Simulation summary

low-density a-InGaZnO4 model with ρ = 4.75 g·cm⁻³, H atom (of a hydroxyl; nearest O at 0.965 and 2.66 Å; its O has Zn at 2.11 Å (which has 3 O), In at 2.16 Å (5 O), Ga at 2.28 Å (5 O)) at interstitial H (charge -1; as a hydroxyl; nearest metals Zn at 2.6 Å, In at 2.7 Å, Ga at 2.7 Å, Zn at 2.8 Å and Ga at 2.9 Å) / LAK on r2SCAN geometries (remark: such values missed their lab check, which had only other elements; a learned potential made the glass; metals trap two of the electrons, and in HSE06 such forms are almost never as stable as charge +1; includes a lasting rearrangement of the glass) / C_Q (e²qQ/h) of ²H: 0.304 MHz / asymmetry ηQ of the quadrupole coupling tensor: 0.04